DFT results

When TiZr3S4Se4 (P3m1) is calculated with HSE06+D3, the calculated energy band gap is 0.91 eV.

When TaNiPd (Pmmn) is calculated with WC, the density of states N(E) averaged over approximately E$_F$ ± 0.4 eV is 0.536 states/eV per atom.

When TiPd$_4$Ge$_3$ (I4/mmm, #139) is calculated with GGA-PBEsol, the min. optical phonon freq. at Γ (imag. as negative) is -58.27 cm⁻¹.

When HfZr$_2$S$_2$Te$_3$Se (Cm, #8) (Cm ordered phase, 38% dissimilar pairs) is calculated with r²SCAN, the density of states N(E) averaged over approximately E$_F$ ± 0.4 eV is 0.197 states/eV per atom.

When WIr$_2$Co (Amm2, #38) is calculated with LDA, the density of states N(E) averaged over approximately E$_F$ ± 0.2 eV is 0.802 states/eV per atom, the spin polarization near E$_F$ is 1.16 % and the largest atomic spin magnetic moment is 0.142 μ_B.

When zirconium disulphide (P6$_3$mc, #186) (biaxially strained by -0.5% in the (0001) plane) is calculated with HSE06+D3, the volume is 23.3 A^3/atom.

We ran r²SCAN on La$_2$SbSe (Fd-3m, #227) and found that its calculated energy band gap is 0.00 eV.

When La$_2$Rh$_3$Cd (R-3m, #166) is calculated with PET-MAD-S 1.6 (machine-learned potential), the volume is 20.1 A^3/atom.

We ran r²SCAN on TiAl$_2$ (P6$_4$22, #181) and found that its density of states N(E) averaged over approximately E$_F$ ± 0.2 eV is 1.152 states/eV per atom.

When WNi7 (I4/mmm) is calculated with v2-sregTM, the density of states N(E) averaged over approximately E$_F$ ± 0.2 eV is 1.024 states/eV per atom.

We ran HSE06+D3(BJ) on C2H9N11O8 (C2/c) and found that its conduction-band effective mass is 4.88 m₀.

We ran rigid-ion Morse (force field) on SrCaTi$_4$O$_{10}$ (P1, #1) (biaxially strained by -3% in the (100) plane) and found that its volume is 12.6 A^3/atom.